Calculated properties

1. Cu2ZnGaSi2P3S3(061) [P2, no. 3]: r2SCAN+rVV10 (remark: may be polar) surface energy γ 1.0 J m-2
2. Cs6ZnTl6Ge6 (cesium zinc thallium germanide) [R-3, no. 148], (01-12) surface plane: DFT (r2SCAN) surface energy γ 0.2 J m-2
3. La2O2Te(001) [I4/mmm, no. 139]: r2SCAN+rVV10 (remark: may be polar) surface energy γ 1.8 J m-2
4. Sr2TeF2(001) [I4/mmm, no. 139]: DFT (r2SCAN) surface energy γ 0.7 J m-2
5. NaLiYScSeS3(0001) [R3m, no. 160]: DFT (r2SCAN) surface energy γ 0.4 J m-2
6. Cs3Al3OSe4S [P-1], (1-10) surface: DFT (r2SCAN) surface energy γ 0.2 J m-2
7. KBa3AgHgBi2(011) [Pmm2, no. 25]: r2SCAN+rVV10 surface energy γ 0.5 J m-2
8. Mn-Co compound MnCo3 [Fm-3m, no. 225], (111) surface plane: DFT (r2SCAN) surface energy γ 2.4 J m-2
9. Mg-Hg compound MgHg2 [I4/mmm, no. 139], (110) surface plane: DFT (r2SCAN) surface energy γ 0.3 J m-2
10. Fe-Co-Be compound FeCoBe2 [I4/mmm, no. 139], (001) surface plane: DFT (r2SCAN) surface energy γ 2.4 J m-2
11. Ba-Ca-Mg-Bi compound Ba3CaMg5Bi6 [Cm, no. 8], (010) surface plane: DFT (r2SCAN) surface energy γ 0.5 J m-2
12. Rb4Hf4Ge3O16 [Pba2], (110) surface: DFT (r2SCAN) surface energy γ 0.7 J m-2